Computed values

Calculations on BAl6P6As (space group R3m) with HSE06 yield a formation energy of -0.54 eV per atom.

With PBEsol, we obtain for Ga4AlP2As3 (space group R3m) a formation energy of -0.38 eV per atom.

Calculations on IrTeCl (space group P3m1) with PET-MAD-S 1.6+D3(BJ) (machine-learned potential) yield a formation energy of -0.44 eV per atom.

Calculations on Cs2Na3LiSbAs (space group Pm) with HSE06 yield a formation energy of -0.49 eV per atom.

With optB86b-vdW, we obtain for pyrite-type PtN2 (remark: doubtful: it includes the strain energy of another functional's geometry) a formation energy of 0.25 eV per atom.

Calculations on HgCd3S2Se2 (space group R3m) with HSE06 yield a formation energy of -0.47 eV per atom.

With optB88-vdW, we obtain for W2MoSi6 (space group Fmmm) (remark: doubtful: it includes the strain energy of another functional's geometry) a formation energy of -0.23 eV per atom.

Calculations on B3P2Sb (space group P-4m2) with PET-MAD-S 1.6+D3(BJ) (machine-learned potential) yield a formation energy of -0.14 eV per atom.

With r²SCAN, we obtain for Mg3Ga (space group Pm-3m) a formation energy of -0.08 eV per atom.

With WC, we obtain for Rh2CuAl (space group Fm-3m) (remark: doubtful: it includes the strain energy of another functional's geometry) a formation energy of -0.51 eV per atom.

Calculations on Ti4AlC2S (space group P-6m2) with MACE-MPA-0 (machine-learned potential) yield a formation energy of -1.01 eV per atom.

Calculations on IrCu7 (space group Fm-3m) with r²SCAN yield a formation energy of 0.03 eV per atom.

Calculations on PbSnS3 (space group C2/m) with AM05 yield a formation energy of -0.30 eV per atom.

With PET-OMat-S (machine-learned potential), we obtain for Ti3Co2PtGe3 (space group R32) a formation energy of -0.61 eV per atom.

Calculations on Mg4PtCuGe2 (space group P-6m2) with r²SCAN+SOC yield a formation energy of -0.30 eV per atom.

With SevenNet-0 (machine-learned potential), we obtain for InGa3Sb4 (space group Pmm2) a formation energy of -0.13 eV per atom.